Ce₁₅Cu₂O₃₂ [I4/mmm], ion: O, by: vacancy, directions: 3 | r2SCAN+U (on a learned potential's structures, which DFT didn't relax again where its forces were small, with any size correction from that potential's own relaxations) (remark: here with no correction for the supercell's size) | 3D O vacancy migration barrier: 0.90 eV
infinite-layer SrFeO₂, ion: O, by: vacancy, directions: 3 | r2SCAN+U (on a learned potential's structures, which DFT didn't relax again where its forces were small, with any size correction from that potential's own relaxations) (remark: here with no correction for the supercell's size) | 3D O vacancy migration barrier: 0.71 eV
infinite-layer SrCuO2 [P4/mmm], ion: O, by: vacancy, directions: 3 | r2SCAN+U (on a learned potential's structures, which DFT didn't relax again where its forces were small, with any size correction from that potential's own relaxations) | 3D O vacancy migration barrier: 1.03 eV
Y₆IrO₁₂ [R3̄] | r2SCAN (on a learned potential's structures, which DFT didn't relax again where its forces were small, with any size correction from that potential's own relaxations) | 3D O vacancy migration barrier: 0.92 eV
cadmium titanium oxide [Pnma], ion: O, by: vacancy, directions: 3 | r2SCAN+U (on a learned potential's structures, which DFT didn't relax again where its forces were small, with any size correction from that potential's own relaxations) (remark: here with no correction for the supercell's size) | 3D O vacancy migration barrier: 0.44 eV
ZnBeO₂ [I4̄2d], ion: O, by: vacancy, directions: 3 | r2SCAN (on a learned potential's structures, which DFT didn't relax again where its forces were small, with any size correction from that potential's own relaxations) | 3D O vacancy migration barrier: 1.07 eV
molybdenum(VI) oxide [I23], ion: O, by: vacancy, directions: 3 | r2SCAN+U (on a learned potential's structures, which DFT didn't relax again where its forces were small, with any size correction from that potential's own relaxations) (remark: here with no correction for the supercell's size) | 3D O vacancy migration barrier: 0.44 eV
La₃Al₂CrO₉ [C2], ion: O, by: vacancy, directions: 3 | r2SCAN (on a learned potential's structures, which DFT didn't relax again where its forces were small, with any size correction from that potential's own relaxations) | 3D O vacancy migration barrier: 0.85 eV